VTiSSe3 [P3m1] by LDA → DOS within ~0.2 eV of E_F 0.444 states/eV per atom, near-E_F spin polarization 16.69 %, largest single-site spin moment (m_max) 0.924 Bohr magnetons
rhombohedral CsO3Cl [R3m], +1.5% equibiaxial strain in (11-20), other strain components zero by PBE → ε_s 7.1
orthorhombic Rb6KMnAs4 [Pmn2_1] by PBE → E_form -0.27 eV per atom
orthorhombic CrGaF5 [Immm], +1.5% (010) biaxial strain by PBEsol → volume 13.1 Å³/atom
orthorhombic LaAg2 [Imma], +1% (010) biaxial strain by PBEsol → largest La–ligand distance in the first coordination shell 3.570 Å, ε_⊥ (normal to the (010) plane) -1.568 %
trigonal GeSi5C6 [P3m1] by HSE06@PBE → theoretical min. direct gap 3.486 eV
tetragonal NaCuS [P4/nmm], +1% (001) biaxial strain by LDA → electron effective mass 0.11 m0
BaMgAsCl [P4/nmm] by PBEsol → DOS within ~0.2 eV of E_F 0.177 states/eV per atom
tetragonal WMoO6 [P4/nmm], +0.5% (110) biaxial strain by HSE06@PBE → theoretical bandgap 1.49 eV
trigonal GeSi2C2Sn [P3m1], +1.6% uniaxial strain parallel to [11-20] by PBE → DOS within ~0.4 eV of E_F 0.118 states/eV per atom
21R-silicon carbide, +1.5% (11-20) biaxial strain by EDIP (force field) → strain-induced change in total energy 7.050 meV per atom, half-trace of the in-plane stress tensor (compression negative) 7.139 GPa
rutile GeO2 [P42/mnm], -3% uniaxial strain along [001] by PBE → mean lateral strain ε_lat 1.165 %
trigonal TiWN2 [P3m1] by PBEsol → DOS within ~0.2 eV of E_F 0.224 states/eV per atom, Fermi velocity averaged over the Fermi surface 2.538 10⁵ m/s
rhombohedral Hg2SeTe [R-3m], at a pressure of 0.5 GPa by PBE → ΔV/V -0.949 %
monoclinic Eu2FeO3 [C2/c] by PBE+U → volume 15.7 Å³/atom
AgSe [Cccm] by WC → DOS within ~0.4 eV of E_F 0.360 states/eV per atom
rhombohedral ScIn2GaO6 [R3] by RPBE (remark: doubtful) → orientationally averaged effective hole mass (harmonic average) 1.727 m0
orthorhombic SnGeO4 [Cmmm], +1% equibiaxial strain in (001), other strain components zero by rigid-ion Morse (force field) → strain-induced change in total energy 3.709 meV per atom, half-trace of the in-plane stress tensor (compression negative) 5.429 GPa
tetragonal Sr2ZrHfO6 [P4mm] by SevenNet-0 (machine-learned potential) → C44 48.48 GPa, ν_H 0.295, longitudinal acoustic velocity (polycrystalline average) 6.273 km/s, S-wave velocity of the polycrystalline material 3.380 km/s, Debye characteristic temperature from elastic data 460.1 K
monoclinic Ga2AlBN4 [Cm], at a pressure of 4.5 GPa by rVV10 → theoretical min. direct gap 1.797 eV
cubic TiCo2Be [Fm-3m] by PBE → Fermi velocity averaged over the Fermi surface 3.154 10⁵ m/s
monoclinic TaMo5 [P2/m] by PET-OMAD-S (machine-learned potential) → minimum optical phonon frequency ω_min at the Γ point (imaginary modes negative) 114.1 cm⁻¹
W2TeMoO12 [Pmmm], at 3 GPa by PBEsol → a-axis length 3.781 Å, b-axis lattice constant 7.556 Å, unit-cell parameter c 7.560 Å, density 6.021 g/cc, ⟨d_NN⟩ 1.887 Å, smallest first-neighbour distance of tellurium 1.891 Å
tetragonal VMoCo2Si2 [P-4m2], at a pressure of 3 GPa by PBEsol (remark: doubtful) → DOS within ~0.2 eV of E_F 0.948 states/eV per atom
rhombohedral Na2V2O3S3 [R3m] by SevenNet-l3i5 (machine-learned potential) → minimum optical phonon frequency ω_min at the Γ point (imaginary modes negative) -138.3 cm⁻¹
zinc-blende InP [F-43m], +1.2% shear strain between [110] and [001] by GW (G0W0 from PBE) → theoretical bandgap 1.17 eV [measured: unstrained InP (F-43m): band gap = 1.41 eV (direct)]
Ge2GaSb3Te4Se4 [Cm] by PBE → DOS within ~0.4 eV of E_F 0.323 states/eV per atom
hexagonal TiSiC2 [P6_3mc] by PET-OMat-S (machine-learned potential) → C44 57.07 GPa, ν_H 0.307, longitudinal acoustic velocity (polycrystalline average) 9.060 km/s, S-wave velocity of the polycrystalline material 4.784 km/s, Debye characteristic temperature from elastic data 697.5 K
trigonal WSnSe4 [P3m1] by PET-MAD-S 1.6 (machine-learned potential) (remark: doubtful: it includes the strain energy of another functional's geometry) → E_form -0.29 eV per atom
HgGaSSe, free-standing 2D crystal, biaxially strained in plane by +2% by PET-OMat-S (machine-learned potential) → strain-induced change in total energy 4.597 meV per atom, average in-plane stress σ_2D (+ tensile, − compressive) 1.222 N/m
cubic K2AgMnF6 [Fm-3m] by PW91 → DOS within ~0.2 eV of E_F 0.209 states/eV per atom, near-E_F spin polarization 100 %, largest single-site spin moment (m_max) 3.728 Bohr magnetons
rhombohedral neodymium oxyfluoride [R-3m] by PBEsol → largest single-site spin moment (m_max) 2.831 Bohr magnetons